Calculated properties

We ran DFT (r2SCAN) on TaMn3 (Fm-3m) and found that its formation energy from the elements is 0.07 eV per atom. We ran DFT (PBEsol) on the (221) surface of Heusler CuAuZn2 (Fm-3m) and found that its WF is 4.51 eV. We ran DFT (r2SCAN) on SrGe7N10 (Pc) and found that its formation energy from the elements is -0.26 eV per atom. When Mg3IrO6 (#148) is calculated with r2SCANh, the calculated smallest direct gap is 1.72 eV, the crystallographic density Dx is 5.59 g/cc and the E_hull (compound itself excluded from the hull) is 31 meV/atom. We ran r2SCAN+U on ZnCoFe4O8(110) surface (#216) (on: cation) and found that its E_ads (NH3, metal/metalloid ion site) is -1.79 eV. When kesterite copper zinc tin selenide is calculated with r2SCAN+rVV10, the crystallographic density Dx is 5.72 g/cc, the E_hull (compound itself excluded from the hull) is 8 meV/atom and the crystal binding energy relative to isolated atoms is 3.49 eV per atom. Experimentally, it has a density of 5.657 g/cm³ (tetragonal, single crystal, grown by chemical transport, X-ray density). We ran HSE06+D3 on Zn3Se2S (#36) and found that its volume per atom is 21.2 Å^3/atom. We ran r2SCAN+rVV10 on NaUCl6 (#163) and found that its exfoliation energy per unit area is 9.5 meV Å⁻².